{"compound": "(2×1)-reconstructed Si(100) surface with one Si–NH₂ and one Si–H per dimer, all Si–NH₂ on the same side of the row", "system": "Si atom (in C3H9Si; bonded to 3 C, and to N of the surface) of the adsorbed product of the step N-H* + SiMe3(NMe2) → N-SiMe3* + HNMe2, coverage 0.85 per nm²", "method": "PBEsol ΔSCF on r2SCAN+rVV10 geometries", "remark": "its lab check passed, but had no case like this; the product may have lower forms", "Si 2p3/2 BE (vs. E_vac of the adsorbate-free surface, one-point calibration to experiment) [eV]": 104.74, "Si 2p3/2 binding energy shift relative to the substrate peak [eV]": 1.36}
{"compound": "SiO₂ (amorphous, dried, strained and exposed Si, free OH: 1.4/nm²)", "system": "surface Si atom (bonded to 4 O, and to O of the adsorbate; 1.5 Å below the adsorbate-free surface's top heavy atom) beside intact adsorbed benzaldehyde, coverage 0.69 per nm²", "method": "r2SCAN ΔSCF on r2SCAN+rVV10 geometries", "remark": "its lab check passed, but had no case like this; one small patch, and a learned potential made the glass; the surface is metastable, as it has a lower form; at best metastable, as a reacted form is lower", "Si 2p3/2 BE (vs. E_vac of the adsorbate-free surface, one-point calibration to experiment) [eV]": 109.36, "Si 2p3/2 binding energy shift relative to the substrate peak [eV]": 0.54, "Si 2p3/2 BE shift from the substrate line (initial-state part only) [eV]": 0.82, "Si 2p3/2 final-state shift vs. the substrate line [eV]": -0.28}
{"compound": "clean NiSi(010) (Pnma setting, b the shortest axis)", "system": "surface Si atom (bonded to 4 Ni and Si, and to Br of the adsorbate; 0.1 Å above the adsorbate-free surface's top heavy atom) beside reacted SiBr4 (split into Br3Si (on Ni and Si) and Br (on Si)), coverage 0.89 per nm²", "method": "r2SCAN ΔSCF on r2SCAN+rVV10 geometries", "remark": "its lab check passed, but had no case like this; the thin slab distorts; the surface is metastable, as it has a lower form; other products may be lower", "Si 2p3/2 core-level binding energy (CLBE, Fermi-level reference, aligned to one measured peak) [eV]": 99.78, "Si 2p3/2 binding energy shift relative to the substrate peak [eV]": 0.21, "Si 2p3/2 BE shift from the substrate line (initial-state part only) [eV]": 0.15, "Si 2p3/2 final-state shift vs. the substrate line [eV]": 0.06}
{"compound": "bare Ru(0001) slab", "system": "Si atom (in C8H20N2Si; bonded to 2 N, and to 2 Ru of the surface) of reacted SiH2(NHtBu)2 (split into C8H21N2Si (on Ru) and H (on Ru)), coverage 0.63 per nm²", "method": "PBEsol ΔSCF on r2SCAN+rVV10 geometries", "remark": "its lab check passed, but had no case like this; other products may be lower", "Si 2p3/2 core-level binding energy (CLBE, Fermi-level reference, aligned to one measured peak) [eV]": 100.20}
{"compound": "adsorbate-free CoSi₂(111) cut to expose an intact Si-Co-Si sandwich layer", "system": "surface Si atom (bonded to 3 Co and 2 Si, and to N of the adsorbate; level with the adsorbate-free surface's top heavy atom; one of 2 alike) beside reacted Sn(NMe2)4 (split into C6H18N3Sn (on Co and Si) and C2H6N (on Si)), coverage 0.91 per nm²", "method": "RPBE ΔSCF on r2SCAN+rVV10 geometries", "remark": "its lab check passed, but had no case like this; other products may be lower", "Si 2p3/2 core-level binding energy (CLBE, Fermi-level reference, aligned to one measured peak) [eV]": 99.51, "Si 2p3/2 binding energy shift relative to the substrate peak [eV]": 0.02}
{"compound": "Ir(111), with a quarter layer of O in fcc hollows (2×2)", "system": "Si atom (bonded to 3 N and H) of intact adsorbed SiH(NMe2)3, coverage 0.98 per nm²", "method": "RPBE ΔSCF on r2SCAN+rVV10 geometries", "remark": "its lab check passed, but had no case like this; at best metastable, as a reacted form is lower", "Si 2p3/2 core-level binding energy (CLBE, Fermi-level reference, aligned to one measured peak) [eV]": 100.94}
{"compound": "bare (0001)-oriented β-Si₃N₄ surface", "system": "surface Si atom (bonded to 3 N, and to N of the adsorbate; 0.3 Å below the adsorbate-free surface's top heavy atom) beside intact adsorbed pyridine, coverage 0.67 per nm²", "method": "PBEsol ΔSCF on r2SCAN+rVV10 geometries", "remark": "its lab check passed, but had no case like this; the surface is metastable, as it has a lower form", "Si 2p3/2 BE (vs. E_vac of the adsorbate-free surface, one-point calibration to experiment) [eV]": 107.24, "Si 2p3/2 binding energy shift relative to the substrate peak [eV]": 0.51}
{"compound": "surface-hydroxylated m-HfO₂(1̄11) (2.3 OH_t and 2.3 OH_br per nm²)", "system": "Si atom (bonded to 3 Cl and Si, and to 2 O of the surface) of intact adsorbed Si2Cl6, coverage 0.76 per nm²", "method": "PBEsol ΔSCF on r2SCAN+rVV10 geometries", "remark": "its lab check passed, but had no case like this; partly dissociated, with a bond stretched by over 18%; at best metastable, as a reacted form is lower", "Si 2p3/2 BE (vs. E_vac of the adsorbate-free surface, one-point calibration to experiment) [eV]": 107.08}
{"compound": "bare amorphous InGaZnO4", "system": "Si atom (in C3H9Si; bonded to 3 C, and to O of the surface) of reacted SiMe3Cl (split into C3H9Si (on O) and Cl (on Zn)), coverage 0.86 per nm²", "method": "r2SCAN ΔSCF on r2SCAN+rVV10 geometries", "remark": "its lab check passed, but had no case like this; one small patch, and a learned potential made the glass; other products may be lower", "Si 2p3/2 BE (vs. E_vac of the adsorbate-free surface, one-point calibration to experiment) [eV]": 106.95}
{"compound": "bare C54-TiSi2(001)", "system": "surface Si atom (bonded to 2 Si and 4 Ti, and to C of the adsorbate; level with the adsorbate-free surface's top heavy atom) beside reacted hexafluorobutadiene (split into C4F3 (on Si and Ti) and 3 × F (on Ti)), coverage 0.64 per nm²", "method": "r2SCAN ΔSCF on r2SCAN+rVV10 geometries", "remark": "its lab check passed, but had no case like this; the thin slab distorts; the surface is metastable, as it has a lower form; other products may be lower", "Si 2p3/2 core-level binding energy (CLBE, Fermi-level reference, aligned to one measured peak) [eV]": 99.44, "Si 2p3/2 binding energy shift relative to the substrate peak [eV]": 0.47, "Si 2p3/2 BE shift from the substrate line (initial-state part only) [eV]": 0.45, "Si 2p3/2 final-state shift vs. the substrate line [eV]": 0.02}
{"compound": "(OH + H)/Si₀.₅Ge₀.₅(100) (Si–OH and Ge–H on each dimer, alternate sides of the row)", "method": "PBEsol ΔSCF on r2SCAN+rVV10 geometries", "remark": "one random arrangement of the alloy", "bulk-like Si 2p3/2 binding energy at about 6 Å depth (vacuum-level reference, calibrated using one measured line) [eV]": 103.76}
{"compound": "RuAl(110) (clean surface)", "system": "Si atom (bonded to 2 H and 2 N, and to 2 Ru of the surface) of intact adsorbed SiH2(NMe2)2, coverage 1.00 per nm²", "method": "RPBE ΔSCF on r2SCAN+rVV10 geometries", "remark": "its lab check passed, but had no case like this; at best metastable, as a reacted form is lower", "Si 2p3/2 core-level binding energy (CLBE, Fermi-level reference, aligned to one measured peak) [eV]": 100.02}
{"compound": "bare α-Al2O3(0001)", "system": "Si atom (in C3H9Si; bonded to 3 C, and to O of the surface) of the adsorbed product of the step SiMe3Cl → SiMe3* + Cl*, coverage 0.73 per nm²", "method": "HSE06 ΔSCF on r2SCAN+rVV10 geometries", "remark": "its lab check passed, but had no case like this; the product may have lower forms", "Si 2p3/2 BE (vs. E_vac of the adsorbate-free surface, one-point calibration to experiment) [eV]": 105.92}